Computed values

Be$_7$Ni$_{11}$P$_2$ [C2/m]
functional: r²SCAN
magnetic moment: 0.00 μB/atom

CoCu$_6$O$_8$ [Fm$\bar{3}$m]
functional: r²SCAN
magnetic moment: 0.02 μB/atom

ordered HfMoI$_{2.5}$Cl$_{4.5}$ [P1]
functional: r2SCAN+U
magnetic moment: 0.00 μB/atom

MnLaPN [P4/nmm]
functional: r²SCAN
magnetic moment: 0.47 μB/atom

NaLiCuSb [F-43m]
functional: HSE
magnetic moment: 0.00 μB/atom

metaboric acid (HBO$_2$) [P2$_1$2$_1$2$_1$]
functional: GGA-PBE
magnetic moment: 0.00 μB/atom

Sc2PtSn [Pnma]
functional: r²SCAN
magnetic moment: 0.00 μB/atom

chalcopyrite CuAlSe2 [I-42d]
functional: r2SCANh
magnetic moment: 0.00 μB/atom

CrRh [P63/mmc]
functional: r²SCAN
magnetic moment: 0.00 μB/atom

Rh$_2$LiB$_2$ [Fddd]
functional: r²SCAN
magnetic moment: 0.00 μB/atom

FeMnLuO$_4$ [R3m]
functional: r2SCAN+U
magnetic moment: 0.00 μB/atom

rubidium cadmium chloride (RbCdCl$_3$) [P4/mmm]
functional: r2SCAN+rVV10
magnetic moment: 0.00 μB/atom

ZnNi$_2$B [Cmcm]
functional: r²SCAN
magnetic moment: 0.00 μB/atom

copper aluminum disulfide (CuAlS$_2$) [P3m1]
functional: r²SCAN
magnetic moment: 0.00 μB/atom

Au2Se [Pn-3m]
functional: GGA-PBE
magnetic moment: 0.00 μB/atom

LiTbMgHg4 [Amm2]
functional: r²SCAN
remark: 4f moments left out
magnetic moment: 0.00 μB/atom

RuRb$_3$O$_4$ [P$\bar{1}$]
functional: r²SCAN
magnetic moment: 0.00 μB/atom

CrGaTe$_3$ [R3m]
functional: r2SCAN+rVV10
remark: the magnetic order is undecided
magnetic moment: 0.00 μB/atom

oxygen (O) [R$\bar{3}$]
functional: r2SCAN+D4
magnetic moment: 0.00 μB/atom

Fe$_2$SbO$_6$ [C2]
functional: r2SCAN+U
magnetic moment: 0.11 μB/atom

HgAg$_2$GeSe$_4$ [Pmn2$_1$]
functional: r2SCAN+rVV10
magnetic moment: 0.00 μB/atom

FeMn$_2$Cl$_6$ [P4$_2$/mnm]
functional: r2SCAN+U+rVV10
magnetic moment: 0.00 μB/atom

potassium cobalt fluoride (KCoF$_3$) [I4/mcm]
functional: r²SCAN
magnetic moment: 0.00 μB/atom

SnNi$_4$Mn$_2$Mg [P4/mmm]
functional: r²SCAN
magnetic moment: 1.23 μB/atom

RuGd [Pm$\bar{3}$m]
functional: r²SCAN
magnetic moment: 3.55 μB/atom

Os$_3$Ni$_2$Ti$_3$Hf$_2$ [P4mm]
functional: r²SCAN
magnetic moment: 0.00 μB/atom

Bi$_2$AuBa$_2$Li [P$\bar{6}$m2]
functional: HSE
magnetic moment: 0.00 μB/atom

S$_4$As$_2$F$_{12}$ [C2/m]
functional: r²SCAN
magnetic moment: 0.00 μB/atom

NiFeCrO4 [Imma]
functional: GGA-PBE
magnetic moment: 0.00 μB/atom
observed: NiFeCrO4 (spinel, Fd-3m): saturation moment per atom 0.086 μB

PaEuO$_4$ [I4$_1$/amd]
functional: r²SCAN
remark: the magnetic order is undecided
magnetic moment: 1.00 μB/atom

PbZnCa [P6$_3$mc]
functional: r²SCAN
magnetic moment: 0.00 μB/atom

Lu$_2$YbTe$_4$ [P2/m]
functional: r2SCAN+rVV10
magnetic moment: 0.00 μB/atom